orthorhombic Ge3Ru2 was studied in DD-r2SCANH with spin-orbit coupling, where its DD-r²SCANH Eg(min. direct) − Eg(fundamental) equals 0.00 eV.
AgGaMgTe3 (space group C222_1) was studied in HSE06, where its calculated VBM–CBM gap equals 1.72 eV.
AlGeTe3 (space group P-31m) was studied in HSE06+D3, where its net spin moment equals 0.00 μB/atom.
beta-BW (space group Cmcm) was studied in r²SCAN, where its electrical resistivity due to phonon scattering at room temperature in the direction of highest conductivity, calculated with r²SCAN equals 11.26 μΩ cm, its maximum-to-minimum directional resistivity ratio from the r²SCAN functional equals 1.47, its phonon contribution to the resistivity at 77 K (Ziman formula, r2SCAN meta-GGA) equals 1.69 μΩ cm, its temperature coefficient of the phonon-limited resistivity at room temperature in r2SCAN equals 0.403 % per K, its Drude mean free time of electrons at room temperature from the r2SCAN functional equals 6.8 fs and its ħω_p (r²SCAN) equals 7.45 eV.